CaPd4B (Pnma, #62); r2SCAN; dNN(Pd–B): 2.06 Å; dNN(Ca–Pd): 2.94 Å
C14H8Cl2F4Hg2O2 (Cc, #9); r2SCAN+rVV10; dNN(H–C): 1.08 Å; dNN(C–O): 1.21 Å; dNN(C–F): 1.33 Å; dNN(C–C): 1.38 Å; dNN(Hg–C): 2.06 Å; dNN(Hg–Cl): 2.34 Å
Er3Pd8Sb4 (Fm-3m); r2SCAN; dNN(Pd–Sb): 2.68 Å; dNN(Er–Sb): 2.97 Å
RbPbRhCl6 (P312, #149); r2SCAN+rVV10; dNN(Rh–Cl): 2.36 Å; dNN(Pb–Cl): 2.88 Å; dNN(Rb–Cl): 3.23 Å
TaPd14Cu (P4/mmm); r2SCAN; dNN(Ta–Pd): 2.70 Å; dNN(Pd–Pd): 2.71 Å; dNN(Pd–Cu): 2.72 Å
Ba3RhZn3 (C2/m, #12); r2SCAN; dNN(Rh–Zn): 2.58 Å; dNN(Zn–Zn): 2.76 Å; dNN(Ba–Zn): 3.24 Å
CrFeCo14 (P4/mmm, #123); r2SCAN; dNN(Co–Co): 2.48 Å; dNN(Cr–Co): 2.50 Å; dNN(Fe–Co): 2.50 Å
ZnGa4Al15 (P4/mmm, #123); r2SCAN; dNN(Al–Al): 2.80 Å; dNN(Zn–Al): 2.80 Å; dNN(Ga–Al): 2.83 Å